| Crystal | System | Functional | Interatomic Cl-C distance in the activated complex (bond cleaved by the reaction) [angstrom] | Minimum possible magnitude of the TS imaginary frequency [cm^-1] |
|---|---|---|---|---|
| adsorbate-free α-Al2O3(0001) | etch step CH3Cl(g) → CH3 (on 1 O) + Cl (on 1 Al) (CH3Cl breaking its C-Cl bond), 1.37 nm^2 surface supercell | r2SCAN+rVV10 | 2.37 | 480 |
| bare Ru(0001) | etch step CH3Cl(g) → CH3 (on 3 Ru) + Cl (on 3 Ru) (CH3Cl breaking its C-Cl bond), 1.01 nm² cell | r2SCAN+rVV10 | 1.96 | 411 |